Computed values

| Compound | System | Theory | Remark | Conduction band minimum below the vacuum level [eV] |
|---|---|---|---|---|
| YZnPS | As(S) center in a sheet, 1-in-8 replacement | r²SCAN | doubtful | 5.91 |